Task: estimate the r2SCAN+U result for ε-FeO(OH) (space group Pmn2$_{1}$, orthorhombic).
Answer: theoretical E$_{gap}$ 2.2 eV

Q: What does r²SCAN give for intermetallic Li$_{2}$Gd$_{3}$Mg$_{13}$Ru$_{2}$ (space group P4/mmm, tetragonal) (remark: the magnetic order is undecided)?
A: The saturation magnetization is 0.56 T, the magnitude of the spin polarisation P at the Fermi energy is 7 % and the energy of the lowest non-ferromagnetic order relative to the ferromagnetic state is 0.0 meV per magnetic atom.

Q: What does r2SCAN+rVV10 give for MnNiRuGa (space group F-43m)?
A: The maximum magnetic moment on an individual atom is 3.43 μ_B, the saturation magnetization is 0.95 T, the magnitude of the spin polarisation P at the Fermi energy is 64 % and the energy of the lowest non-ferromagnetic order relative to the ferromagnetic state is 35 meV per magnetic atom.

Q: What does r²SCAN give for cesium aluminum fluoride (Cs$_{2}$AlF$_{5}$) (space group P$\bar{6}$m2, hexagonal)?
A: The net magnetization is 0.0 μB/atom.

Task: estimate the r2SCAN+U result for rubidium copper nickel fluoride (Rb$_{2}$CuNiF$_{6}$) (space group C2, monoclinic).
Answer: volume per atom 14 Å^3/atom

Experimentally, CoBe (Pm-3m) has a density of 6.307 g/cm³ (X-ray density).
Task: estimate the r²SCAN result for B2 CoBe.
Answer: density ρ 6.62 g/cc, cohesive energy (E$_{coh}$) 4.44 eV per atom and density of states at the Fermi level 0.85 per eV per atom

Task: estimate the PBE result for silver selenide (Ag$_{2}$Se) (space group Pm$\bar{3}$m, cubic).
Answer: net magnetization 0.0 μB/atom

Q: What does r²SCAN give for Sr$_{2}$CuO$_{2}$(OH)$_{2}$ (space group C2/m, monoclinic)?
A: The net magnetization is 0.0 μB/atom.